Computed values

tetragonal AgMn2InTe4 (I-42m, tetragonal), (001) biaxial strain, ε = -0.75% by MACE-MPA-0+D3(BJ) (machine-learned potential) → V/N 31.9 Å^3/atom
tialite (dialuminium titanium pentaoxide), uniaxial strain ε = +1.2% along [010] by MACE-MPA-0 (machine-learned potential) → V/N 10.6 Å^3/atom
trigonal ordered MoS0.25Te1.75 (P3m1, trigonal) by BEEF-vdW → V/N 25.8 Å^3/atom
monoclinic ordered Ga0.5In0.5F2 (C2/c, monoclinic) by HSE06 → V/N 14.9 Å^3/atom
triclinic Rb2SeSO5 (P1, triclinic) by r²SCAN → V/N 21.0 Å^3/atom
cubic TiIr2Al (Fm-3m, cubic) by rVV10 → V/N 14.8 Å^3/atom
orthorhombic Sr2Mg2SiGe (Pmc21, orthorhombic) by MACE-MPA-0 (machine-learned potential) → V/N 25.7 Å^3/atom
Ga6P3As2Sb (P-4m2) by TM → V/N 22.1 Å^3/atom